With r2SCAN, we obtain for Sc2Co3Ir3B4 (#191) (+1.12% [1-100]/[0001] shear strain) a mean distance to the nearest neighbour of 2.204 Å, a shortest distance from B to its first shell of neighbours of 2.016 Å and a longest distance from B to its first shell of neighbours of 2.199 Å.
Calculations on Hf2Zr2SSe7 (#156) (lattice fixed to that of Hf2Ti2SSe7) with rev-vdW-DF2 yield a mean distance to the nearest neighbour of 2.633 Å and a mean distance from the Zr site to its 6 nearest neighbours of 2.659 Å.
With r2SCAN, we obtain for Nb4B2GeSe (P-6m2) (on the lattice of Nb4B2SnSe) a mean distance to the nearest neighbour of 2.419 Å and a mean distance from the Ge site to its 12 nearest neighbours of 3.099 Å.
With r2SCAN, we obtain for CaSc2O4 (#62) (+1.8% [100]/[010] shear strain) a mean distance to the nearest neighbour of 2.140 Å, a shortest distance from Sc to its first shell of neighbours of 2.061 Å and a longest distance from Sc to its first shell of neighbours of 2.184 Å.